1. the gas-phase ligand exchange Ti(N(CH3)2)2Cl2 + BH3 → TiH(N(CH3)2)2Cl + BH2Cl: ωB97X-D3(BJ) new Ti–H bond length in the first product 1.70 Å, Ti–H Mayer bond order in the first product (new bond) 0.93, Hirshfeld partial charge on the Ti atom of the first product 0.43 e